With r2SCAN meta-GGA, we obtain for a V_Se⁰ center (site 6 of 6) in WZr3S2Se6 (P3m1) (36-atom host supercell) a density of states within about 0.4 eV of the Fermi level of 0.302 states/eV per atom.

Calculations on an As_Bi⁰ center in BiInAsSb (R3m) (28-atom host supercell) with BLYP yield a density of states within about 0.4 eV of the Fermi level of 0.554 states/eV per atom.

With GGA-PBE, we obtain for an Al_Si center (14-fold site) in TiTaSi4 (F222) (1 in every 24 substituted) (remark: doubtful: the average over energy may be far from the value at the Fermi level itself, and can even change the other way) a density of states within about 0.4 eV of the Fermi level of 0.266 states/eV per atom.

With PW91, we obtain for CdFeO2 (R-3m) a density of states within about 0.4 eV of the Fermi level of 0.609 states/eV per atom, a spin polarisation near the Fermi level of -93.84 % and a largest spin moment on one atom of 3.592 μB.

Calculations on a C_N center in Cu2NF (P-4m2) (C doping level: 12.5%) with PBE+D3(BJ) yield a density of states within about 0.4 eV of the Fermi level of 0.361 states/eV per atom.

With GGA-PBE, we obtain for a V_Ti⁰ center in Ti2CN (R-3m) (28-atom host supercell) a density of states within about 0.4 eV of the Fermi level of 0.209 states/eV per atom.

Calculations on Ni5Te8 (P-3m1) with LAK yield a density of states within about 0.4 eV of the Fermi level of 0.575 states/eV per atom.

With GGA-PBEsol, we obtain for a Hg_Au center in AuAg3In (R3m) (biaxial ε_∥ = +1.5% on (0001), 25% Hg) a density of states within about 0.4 eV of the Fermi level of 0.306 states/eV per atom.

With r2SCAN meta-GGA, we obtain for B substituting for C (site 3 of 5) in TaSi4C5 (P3m1) (1 in 20) a density of states within about 0.4 eV of the Fermi level of 0.168 states/eV per atom.

Calculations on a P_Se center in GeSe2 (germanium diselenide) (P-3m1) (P doping level: 25%) with r2SCAN+rVV10 yield a density of states within about 0.4 eV of the Fermi level of 0.267 states/eV per atom.

With GGA-PBE, we obtain for a Sb_Si center (site 3 of 4) in LaTi3Si4 (Pm) (Sb doping level: 25%) a density of states within about 0.4 eV of the Fermi level of 0.652 states/eV per atom.

With r2SCAN meta-GGA, we obtain for a V_S⁰ center (site 2 of 3) in NbWS3Se (P3m1) (24-atom host supercell) (remark: doubtful) a density of states within about 0.4 eV of the Fermi level of 0.409 states/eV per atom.

Calculations on a Co_Ru center in hcp ruthenium metal (P63/mmc) (1 in every 36 substituted) with GGA-PBE yield a density of states within about 0.4 eV of the Fermi level of 0.847 states/eV per atom, a net spin moment of the cell of 0.019 μB and a largest spin moment on one atom of 0.017 μB.

With GGA-PBEsol, we obtain for an Au_Ir center in TaIrCo2 (P4/mmm) (1 in every 8 substituted) a density of states within about 0.4 eV of the Fermi level of 0.891 states/eV per atom.

With GGA-PBE, we obtain for a Hf_Ti center in a sheet of TiSe2 (titanium diselenide) (Hf doping level: 14.3%) (remark: doubtful) a density of states within about 0.4 eV of the Fermi level of 0.250 states/eV per atom.

Calculations on TaSiC2 (P3m1) with BLYP (remark: doubtful) yield a density of states within about 0.4 eV of the Fermi level of 0.192 states/eV per atom.